Calculated properties

r²SCAN+rVV10 gives hafnium vanadium selenide (HfVSe₄) (C2/m, #12) a mean Bader basin volume (Hf) of 12.8 Å³, a mean Bader basin volume (V) of 10.2 Å³ and a mean Bader basin volume (Se) of 28.6 Å³.
r²SCAN gives intermetallic CuAl (P6̄m2, #187) a mean Bader basin volume (Cu) of 16.2 Å³ and a mean Bader basin volume (Al) of 10.3 Å³.
r²SCAN predicts that intermetallic Y₃Sc₇Ni₄ (C2/m, #12) has a mean Bader basin volume (Y) of 18.9 Å³, a mean Bader basin volume (Sc) of 17.1 Å³ and a mean Bader basin volume (Ni) of 31.3 Å³.
r²SCAN+U gives rubidium cobalt neptunium oxide (Rb₂CoNp₃O₁₂) (P1, #1) a mean Bader basin volume (Rb) of 30.9 Å³, a mean Bader basin volume (Co) of 7.8 Å³, a mean Bader basin volume (Np) of 14.0 Å³ and a mean Bader basin volume (O) of 16.3 Å³.
r²SCAN+U predicts that Ce₂TeF₄ (R3̄m, #166) has a mean Bader basin volume (Ce) of 17.9 Å³, a mean Bader basin volume (Te) of 39.1 Å³ and a mean Bader basin volume (F) of 12.2 Å³.
r²SCAN predicts that intermetallic Ta₆W₅Ir (Immm, #71) has a mean Bader basin volume (Ta) of 14.2 Å³, a mean Bader basin volume (W) of 18.6 Å³ and a mean Bader basin volume (Ir) of 21.5 Å³.
r²SCAN predicts that lithium actinium ruthenium oxide (LiAc₂RuO₆) (C2/m, #12) has a mean Bader basin volume (Li) of 2.8 Å³, a mean Bader basin volume (Ac) of 20.1 Å³, a mean Bader basin volume (Ru) of 9.3 Å³ and a mean Bader basin volume (O) of 12.4 Å³.
r²SCAN predicts that LaAg3F6 (P21/c) has a mean Bader basin volume (Ag) of 17.4 Å³, a mean Bader basin volume (La) of 17.8 Å³ and a mean Bader basin volume (F) of 13.1 Å³.
r²SCAN+rVV10 gives Rb2LiRhCl6 (P-3m1) a mean Bader basin volume (Rb) of 27.4 Å³, a mean Bader basin volume (Li) of 3.4 Å³, a mean Bader basin volume (Rh) of 13.1 Å³ and a mean Bader basin volume (Cl) of 28.7 Å³.
r²SCAN gives La2Ni4InSb3 (P-4m2) a mean Bader basin volume (La) of 22.1 Å³, a mean Bader basin volume (Ni) of 15.7 Å³, a mean Bader basin volume (In) of 20.3 Å³ and a mean Bader basin volume (Sb) of 24.6 Å³.
r²SCAN+rVV10 predicts that P₁₁H₃ (Cm, #8) has a mean Bader basin volume (P) of 22.0 Å³ and a mean Bader basin volume (H) of 8.6 Å³.
r²SCAN predicts that intermetallic Sr₂Pt₂Ga₃Sn (Cm, #8) has a mean Bader basin volume (Sr) of 19.5 Å³, a mean Bader basin volume (Pt) of 26.5 Å³, a mean Bader basin volume (Ga) of 20.3 Å³ and a mean Bader basin volume (Sn) of 26.8 Å³.
r²SCAN+rVV10 predicts that YTe₂Se (Cmcm, #63) has a mean Bader basin volume (Y) of 15.9 Å³, a mean Bader basin volume (Te) of 31.7 Å³ and a mean Bader basin volume (Se) of 32.1 Å³.
r²SCAN+rVV10 predicts that iridium telluride (IrTe₅) (C2/m, #12) has a mean Bader basin volume (Ir) of 20.7 Å³ and a mean Bader basin volume (Te) of 29.7 Å³.
r²SCAN+rVV10 gives UAsTe (P4/nmm, #129) a mean Bader basin volume (U) of 21.2 Å³, a mean Bader basin volume (As) of 23.3 Å³ and a mean Bader basin volume (Te) of 32.9 Å³.
r²SCAN predicts that perovskite SmScO₃ has a mean Bader basin volume (Sm) of 15.2 Å³, a mean Bader basin volume (Sc) of 8.1 Å³ and a mean Bader basin volume (O) of 13.4 Å³.
r²SCAN predicts that hafnium iron antimonide (Hf₆FeSb₂) (P6̄2m, #189) has a mean Bader basin volume (Hf) of 17.6 Å³, a mean Bader basin volume (Fe) of 20.9 Å³ and a mean Bader basin volume (Sb) of 29.3 Å³.
r²SCAN+rVV10 gives C₁₇H₁₃N₃OS (P2₁/m, #11) a mean Bader basin volume (C) of 9.5 Å³, a mean Bader basin volume (H) of 6.9 Å³, a mean Bader basin volume (O) of 14.4 Å³, a mean Bader basin volume (N) of 17.7 Å³ and a mean Bader basin volume (S) of 24.7 Å³.
r²SCAN gives Hf2PdSi2 (Immm) a mean Bader basin volume (Hf) of 14.4 Å³, a mean Bader basin volume (Pd) of 19.4 Å³ and a mean Bader basin volume (Si) of 17.1 Å³.
r²SCAN predicts that CaMgGa4 (P-6m2) has a mean Bader basin volume (Ca) of 13.6 Å³, a mean Bader basin volume (Mg) of 6.9 Å³ and a mean Bader basin volume (Ga) of 24.2 Å³.
r²SCAN+rVV10 predicts that AgCuHgGeSe₄ (I4̄, #82) has a mean Bader basin volume (Ag) of 22.8 Å³, a mean Bader basin volume (Cu) of 15.1 Å³, a mean Bader basin volume (Hg) of 26.6 Å³, a mean Bader basin volume (Ge) of 16.5 Å³ and a mean Bader basin volume (Se) of 28.6 Å³.
r²SCAN+rVV10 predicts that lithium lead chloride (Li₂Pb₅Cl₁₂) (C2/m, #12) has a mean Bader basin volume (Li) of 3.6 Å³, a mean Bader basin volume (Pb) of 24.1 Å³ and a mean Bader basin volume (Cl) of 31.4 Å³.
r²SCAN predicts that intermetallic RhPt₂Cu₅ (I4/mmm, #139) has a mean Bader basin volume (Rh) of 14.7 Å³, a mean Bader basin volume (Pt) of 17.4 Å³ and a mean Bader basin volume (Cu) of 10.6 Å³.
r²SCAN+rVV10 predicts that C₁₁H₁₈N₂Sn (P1̄, #2) has a mean Bader basin volume (N) of 12.8 Å³, a mean Bader basin volume (H) of 6.7 Å³, a mean Bader basin volume (Sn) of 15.0 Å³ and a mean Bader basin volume (C) of 10.5 Å³.
r²SCAN+U gives cesium lanthanum plutonium oxide (Cs₂LaPuO₆) (Fm3̄m, #225) a mean Bader basin volume (Cs) of 29.4 Å³, a mean Bader basin volume (La) of 18.9 Å³, a mean Bader basin volume (Pu) of 13.0 Å³ and a mean Bader basin volume (O) of 14.6 Å³.
r²SCAN predicts that manganese palladium germanide (Mn₃Pd₁₂Ge) (P4/mmm, #123) has a mean Bader basin volume (Mn) of 10.9 Å³, a mean Bader basin volume (Pd) of 15.9 Å³ and a mean Bader basin volume (Ge) of 13.4 Å³.
r²SCAN+rVV10 gives magnesium zinc chloride (MgZn₂Cl₆) (Ibam, #72) a mean Bader basin volume (Mg) of 6.1 Å³, a mean Bader basin volume (Zn) of 12.3 Å³ and a mean Bader basin volume (Cl) of 33.7 Å³.
r²SCAN+U predicts that rubidium calcium nickel fluoride (Rb₂CaNiF₆) (Fm3̄m, #225) has a mean Bader basin volume (Rb) of 23.5 Å³, a mean Bader basin volume (Ca) of 11.2 Å³, a mean Bader basin volume (Ni) of 8.7 Å³ and a mean Bader basin volume (F) of 14.5 Å³.
r²SCAN+rVV10 gives thallium dysprosium bismuth selenide (Tl₂DyBiSe₄) (P2/m, #10) a mean Bader basin volume (Tl) of 30.5 Å³, a mean Bader basin volume (Dy) of 16.8 Å³, a mean Bader basin volume (Bi) of 23.6 Å³ and a mean Bader basin volume (Se) of 32.7 Å³.
r²SCAN predicts that intermetallic TiAgZn₂ (P4/mmm, #123) has a mean Bader basin volume (Ti) of 12.3 Å³, a mean Bader basin volume (Ag) of 17.4 Å³ and a mean Bader basin volume (Zn) of 16.1 Å³.
r²SCAN+U+rVV10 predicts that (NH₄)₂Mn₃(P₂O₇)₂·2H₂O (P2₁/c, #14) has a mean Bader basin volume (N) of 15.6 Å³, a mean Bader basin volume (H) of 2.3 Å³, a mean Bader basin volume (Mn) of 10.0 Å³, a mean Bader basin volume (P) of 2.9 Å³ and a mean Bader basin volume (O) of 16.0 Å³.
r²SCAN gives Zr6Fe7Al16 (Fm-3m) a mean Bader basin volume (Zr) of 16.5 Å³, a mean Bader basin volume (Fe) of 23.1 Å³ and a mean Bader basin volume (Al) of 11.8 Å³.